Formula; Space group; System; Method; Remark; Result
zinc-doped Hf0.5Zr0.5O2, antipolar orthorhombic phase (Pbca), 3.12% of cation sites doped, 1.56% of oxygen sites vacant as compensation; -; εxx = εyy = 0% referred to the polar phase's (001) plane, this phase's own lowest-energy orientation, one SQS realization, Zr16Hf15ZnO63; LDA; not checked against measurements; "smallest of the three pseudocubic lattice parameters 4.995 Å; intermediate axis length of the pseudocubic unit cell 5.015 Å; longest pseudocubic lattice constant 5.190 Å"
IrAl; Pm-3m; free-standing 5.08 nm thick (110) film, 24-atomic-layer film with current flowing along [1-10] at 300 K; PBEsol + non-self-consistent spin-orbit coupling on rescaled r²SCAN geometries; not checked against measurements; "ballistic conductance per unit width for a Fermi level shift of -0.2 eV 15.7 G₀/nm; ballistic conductance per unit width for a Fermi level shift of -0.1 eV 16.0 G₀/nm; ballistic conductance per unit width for a Fermi level shift of +0.1 eV 18.0 G₀/nm; ballistic conductance per unit width for a Fermi level shift of +0.2 eV 21.1 G₀/nm"
SiH3OCH(CH3)2* dissociation to SiH2OCH(CH3)2* + H* on the Ti5Si3(0001) surface exposing both Si and Ti; -; -; rev-vdW-DF2; "not checked against measurements; the program warned about an electronic state"; surface reaction energy ΔE, each adsorbate in its own cell -1.01 eV
solid W(C5H5)(allyl)(CO)2; -; hypothetical molecular solid isotypic with the chromium analogue, ordered approximant of a disordered crystal, P21/c, Z(primitive) = 8; PBE0-D4//rev-vdW-DF2; the same calculation in rev-vdW-DF2 missed its lab check on differences between like compounds; "sublimation energy excluding zero-point and thermal contributions 93.1 kJ/mol; approximate solid-to-gas enthalpy change at 298 K (static energy change − 2RT) 88.2 kJ/mol; D4 vdW part of the vibrationless sublimation energy 88.3 kJ/mol"
ordered Hf0.5Zr0.5O2; Pc; oxygen divacancy, on the O site with 2 Hf + 1 Zr neighbours at a mean 2.11 Å and the O site with 2 Hf + 2 Zr neighbours at a mean 2.19 Å, net spin 1 μB at charge -1 and 0 μB at charge -2, metastable configuration at charge -1; DD-r²SCAN; one charge is never the lowest (negative U); "offset ΔQ of the potential energy curve minima for charge states -1 and -2 4.98 amu^½ Å; largest single-atom relaxation between charge states -1 and -2 0.45 Å"
SiH2Cl2(ads) → SiHCl2(ads) + H(ads) on WSi2(112) (tetragonal, Si termination, O precoverage 14.5 nm⁻²); -; 1.24 nm² surface supercell; rev-vdW-DF2; "this method missed its lab check on clean surfaces' barriers; the surface itself rearranges; it may split as it lands; the layer has a lower arrangement that the search missed; the barrier may be too high, as the path starts above the reactants' lowest state; the layer rearranges into a higher form than its reference, and a lower one may exist; may include a further rebuilding of the surface"; energy barrier for the surface reaction from the adsorbed initial state 2.57 eV
amorphous phase of In-Ga-Zn-O with 2:1:1 cation stoichiometry; -; "O atom (bonded to 2 In and 1 Ga; 3.64 Å from the defect) at an O vacancy (charge +2; the missing O was bonded to 3 In and 1 Zn; nearest metals In at 2.2 Å, In at 2.4 Å, In at 2.4 Å, Zn at 2.9 Å and Ga at 3.5 Å)"; LAK on r²SCAN geometries; "such values missed their lab check; a learned potential made the glass; includes a lasting rearrangement of the glass"; ¹⁷O QCC (C_Q) 3.38 MHz
ZnTe (F-43m) at a substitutional Li doping level of 5.6×10²⁰ cm⁻³ (Zn-site dopant fraction x = 3.12%); -; periodic doping, neutral charge state, lattice vectors held at pristine r2SCAN+rVV10 values, SOC off; r2SCAN; the same calculation in HSE06 missed its lab check; "calculated energy gap change of the dopant-free host with an equal number of holes in a homogeneous neutralizing background 0.010 eV; optical gap widening in a charged cell of the undoped host with as many holes and a uniform negative background 0.300 eV; hole optical mass in the jellium-doped pure host at equal carrier density 0.525 m0; unscreened plasma energy of the undoped host at the same hole concentration with a jellium background 1.21 eV"